Simulation summary

o-hafnium oxide in #29, substitutional In on the Hf site
functional: HSE06
remark: the host may rearrange around In_Hf(+1)
total spin moment for q = +1: 2 μB